Calculated properties

the aqueous cleavage of the Si-C bond of SiF3-C2H5 (a cluster model of a low-k film, as made or after a plasma) by F⁻, 3 further explicit waters, etchant at 1 mol/L, associative path
functional: DLPNO-CCSD(T)/CBS//B3LYP-D4 plus ωB97M-V/SMD solvation
remark: this method missed its lab check
ΔG of the reactant complex vs. separated reactants (25 °C): 38.3 kJ/mol
Gibbs energy of the first transition state relative to the separated reactants (Si-F forms and Si-O forms, 25 °C): 96.3 kJ/mol
ΔG of the adduct intermediate with respect to the separate reactants at 25 °C: 29.5 kJ/mol
Gibbs energy of the Si–C cleavage/H-transfer transition state (TS2) at 25 °C measured from the reactants at infinite separation: 133.8 kJ/mol
Gibbs free energy of the product complex relative to the separated reactants at 25 °C: -110.5 kJ/mol